Zn_Al defect near the interface between amorphous Al2O3 and the amorphous InGa3Zn2O8 beneath it, 1.5 Å deep in the a-Al2O3 layer measured from interface 1, bonded to 4 O by HSE06 hybrid DFT (remark: one site in one model) -> net spin moment of the cell at charge -1 0.00 Bohr magnetons, nearest-neighbor distance of the Zn atom, to O, charge state -1 1.913 Å, net atomic charge on the Zn atom from IAO population analysis, charge state -1 1.56 e
Cu2O (space group Pn-3m), interstitial H, charge 0, D2d symmetry, local vibrational mode: the 2nd highest of 2 found about its light atoms, 2-fold degenerate by PBEsol at r²SCAN's lattice (remark: its lab check passed, but had no case like this; may lie within the host's longitudinal optical band) -> harmonic wavenumber 703 cm^-1
CHC(O)CCHC/Ir(100) by optB88-vdW//rev-vdW-DF2 (remark: the same calculation in rev-vdW-DF2 missed its lab check) -> energy of formation from CH4(g), H2O(g) and H2(g) 5.06 eV
GeSe2 in the amorphous state, reaction Se-Se + H2S → Se-SH + H-Se of one molecule with one Se-Se bond, lowest-lying among such bonds considered by PBE0-D3(BJ) on r²SCAN+rVV10 geometries (remark: the same calculation in r2SCAN+rVV10 missed its lab check on reaction energies; a learned potential made the glass) -> reaction energy ΔE referenced to the isolated molecule and the bare glass, negative if favorable -0.20 eV
wurtzite AlN (space group P63mc), Ge on Al's site next to Hf on Al's site, charge -1, spin 1/2, about Cs symmetry, nucleus: Al with 4 N at 1.87 to 1.90 Å, 3.01 Å from the atom with the most spin, mean of 2 alike by DD-PBE0 on HSE06 geometries -> e²qQ/h of ²⁷Al -3.04 MHz, spin-up minus spin-down electron count in the atom's Voronoi cell 0.033 electrons
vanadium disilicide (space group P6_222, #180), interstitial C (C(i)), P_CH4 = P_H2 = 1 bar, solid solution only, compounds not considered by RPBE on rescaled r²SCAN geometries (remark: not checked against measurements) -> log10 of the equilibrium concentration of dissolved C in atoms per host atom at 100 °C -46.4, log10 of the equilibrium concentration of dissolved C in atoms per host atom at 400 °C -23.6, log10 of the equilibrium concentration of dissolved C in atoms per host atom at 800 °C -12.8
polar orthorhombic ZrO2 (space group Pca2_1) with 6.25% of the cations replaced by Al and 3.12% of the anions replaced by Cl, fully relaxed, one Zr30Al2O62Cl2 SQS, uniform shift-across (SA) switching path through Pbcm, O passing through the cation planes by r2SCAN meta-GGA (remark: not checked against measurements) -> barrier height for polarization switching 136.7 meV per formula unit, energy offset of the reversed-polarization state from the starting state, without dopant migration 0.3 meV per formula unit, spontaneous polarization Ps (half the switched charge along c) 76.2 μC cm⁻²
rock-salt magnesium monoxide, vanadium dopant on a Mg site, N↑ − N↓ equivalent to 2 μB at q = +1 and 3 μB at q = 0 by HISS (remark: such values missed their lab check) -> vertical emission energy for radiative capture of an electron by the defect in charge state +1 2.25 eV, vertical photoionisation energy for electron release from charge state 0 5.00 eV, vertical emission energy for radiative capture of a hole by the defect in charge state 0 2.81 eV, E_opt (vertical), hole photoionization to the valence band from charge +1 5.56 eV
H_i defect in amorphous In-Si-Zn oxide, cation ratio In:Si:Zn = 3:1:2, mean over O sites with In2Si1Zn1 coordination by r2SCAN meta-GGA (remark: a learned potential made the glass; not checked against measurements) -> energy offset from the mean O site, q = +1 0.44 eV
cubic Y2O3 (space group Ia-3), interstitial H next to interstitial O, charge +1, C1 symmetry, local vibrational mode: the 2nd highest of 4, a bend or wag of H across its bond to O by r2SCAN meta-GGA (remark: the structure may be metastable in r2SCAN) -> harmonic wavenumber 966 cm^-1, wavenumber ν̃ in the harmonic approximation for ²H on the defect's H site 706 cm^-1, harmonic vibrational frequency with ¹⁸O substituted for ¹⁶O at an O site 0.99 Å from the defect H atom 965 cm^-1
clean Al(111), band of the rock of CH3 bonded to N (mixed with the antisymmetric deformation of CH3 bonded to N; the highest in wavenumber of 3 such; 4 modes per cell) at the reacting site after the step Hf(NMe2)4 → Hf(NMe2)3* + NMe2*, simulation cell of 1.1 nm² by r²SCAN+rVV10 (remark: not checked against measurements; the product may have lower forms) -> infrared intensity per cell for polarization perpendicular to the surface 12 km/mol
tantalum(III) nitride (space group P-62m, #189), Mn solute, chemical potentials bounded by the elemental phases or spontaneous vacancy formation, competing compounds not considered by r2SCAN meta-GGA (remark: this method missed its lab check; may not be converged with the cell's size; this route is in doubt) -> equilibrium Ea for Ta-vacancy-assisted diffusion from the ground-state site, Ta-rich 7.13 eV, activation energy for Ta-vacancy-mediated diffusion at equilibrium under N-rich conditions, referenced to the most stable site 4.43 eV